First-principles data

When Th₃SbN₃ (#12) is calculated with r2SCAN meta-GGA, the net magnetic moment μ is 0.0 Bohr magnetons per atom. We ran r2SCAN meta-GGA on VMo₂O₆ (#136) and found that its net magnetic moment μ is 0.0 Bohr magnetons per atom. When FeAlB₂As₄O₁₆ (#82) is calculated with r²SCAN+U (remark: the magnetic order is undecided), the net magnetic moment μ is 0.2 Bohr magnetons per atom. We ran r²SCAN+rVV10 on Pt₇Te (#225) and found that its net magnetic moment μ is 0.0 Bohr magnetons per atom. We ran r2SCAN meta-GGA on CuSc₁₅O₁₆(SeO₃)₈ (#1) and found that its net magnetic moment μ is 0.0 Bohr magnetons per atom. We ran HSEsol on LaNb₃O₉ (#33) and found that its net magnetic moment μ is 0.0 Bohr magnetons per atom. We ran r²SCAN+U+rVV10 on sodium ferrate (#63) and found that its net magnetic moment μ is 0.0 Bohr magnetons per atom. When Y₂Co₂NiSi (#63) is calculated with r2SCAN meta-GGA, the net magnetic moment μ is 0.0 Bohr magnetons per atom. We ran r²SCAN+rVV10 on Zn₃Ge₅Te₉ (#156) and found that its net magnetic moment μ is 0.0 Bohr magnetons per atom. We ran DFT (PBEsol) on SrThCu₂Ge₂N₂ (#99) and found that its net magnetic moment μ is 0.0 Bohr magnetons per atom. We ran r2SCAN meta-GGA on NaBiHf₂O₆ (#146) and found that its net magnetic moment μ is 0.0 Bohr magnetons per atom. When HoNi₄Tl (#216) is calculated with r2SCAN meta-GGA (remark: 4f moments left out), the net magnetic moment μ is 0.0 Bohr magnetons per atom. When normal spinel magnesium orthostannate is calculated with HSE06 hybrid DFT, the net magnetic moment μ is 0.0 Bohr magnetons per atom. When CsTh₂I₅ (#2) is calculated with r²SCAN+rVV10, the net magnetic moment μ is 0.0 Bohr magnetons per atom. When InRe₃N₆ (#182) is calculated with r²SCANh, the net magnetic moment μ is 0.0 Bohr magnetons per atom. We ran r²SCAN+rVV10 on Tl4TiS4 (P-43m) and found that its net magnetic moment μ is 0.0 Bohr magnetons per atom. We ran r²SCAN+rVV10 on BaAl₂Te₄ (#97) and found that its net magnetic moment μ is 0.0 Bohr magnetons per atom. When Na₂Mg₄TiF₁₄ (#12) is calculated with r2SCAN meta-GGA, the net magnetic moment μ is 0.0 Bohr magnetons per atom. When Ba₂Bi₂O₅ (#14) is calculated with HSE06 hybrid DFT, the net magnetic moment μ is 0.0 Bohr magnetons per atom. When KAg₂₃GdAl₇F₄₈ (#1) is calculated with r2SCAN meta-GGA (remark: the magnetic order is undecided), the net magnetic moment μ is 0.1 Bohr magnetons per atom. We ran r2SCAN meta-GGA on Sc2Hf2CN3 (R-3m) and found that its net magnetic moment μ is 0.0 Bohr magnetons per atom. We ran r2SCAN meta-GGA on Sc₁₆AuGe₁₁ (#81) (remark: the magnetic order is undecided) and found that its net magnetic moment μ is 0.1 Bohr magnetons per atom. When Ir₇Ga₈ (#47) is calculated with r2SCAN meta-GGA, the net magnetic moment μ is 0.0 Bohr magnetons per atom. When Ba₃ScNbO₆Br (#129) is calculated with r²SCAN+rVV10 (remark: the magnetic order is undecided), the net magnetic moment μ is 0.0 Bohr magnetons per atom.